First-principles data

| Formula | Space group | Case | Theory | Result |
|---|---|---|---|---|
| V2N (divanadium nitride) | P-31m, no. 162 | antimony diffusion by exchange with a vacancy, V-site substitutional–vacancy pair, vacancy also on the V site | r2SCAN | Bader charge of Sb (at the transition state) -0.04 e; magnetic moment of Sb (at the transition state) 0 μB; relaxation volume (at the transition state) 8.7 Å³; shortest Sb-N distance (at the transition state) 2.24 Å; shortest Sb-V distance (at the transition state) 2.73 Å |
| NiAl (nickel monoaluminide) | Pm-3m, no. 221 | antimony diffusion by exchange with a vacancy, substituting for Al, as a complex with a vacant Al site | r2SCAN | Bader charge of Sb (at the transition state) -0.08 e; magnetic moment of Sb (at the transition state) 0 μB; relaxation volume (at the transition state) 7.5 Å³; shortest Sb-Ni distance (at the transition state) 2.51 Å; shortest Sb-Al distance (at the transition state) 2.90 Å |
| ZrC (zirconium(IV) carbide) | Fm-3m, no. 225 | antimony diffusion by exchange with a vacancy, substituting for Zr, as a complex with a vacant Zr site | r2SCAN | Bader charge of Sb (at the transition state) 0.68 e; magnetic moment of Sb (at the transition state) 0 μB; relaxation volume (at the transition state) 12.7 Å³; shortest Sb-C distance (at the transition state) 2.15 Å |
| Ni2Si (dinickel silicide) | Pnma, no. 62 | interstitial antimony (Sb_{i}) diffusion, short axis b, intermediate axis a, long axis c | r2SCAN | Bader charge of Sb (at the transition state) 0.24 e; magnetic moment of Sb (at the transition state) 0 μB; relaxation volume (at the transition state) 34.0 Å³; shortest Sb-Ni distance (at the transition state) 2.25 Å; shortest Sb-Si distance (at the transition state) 2.45 Å |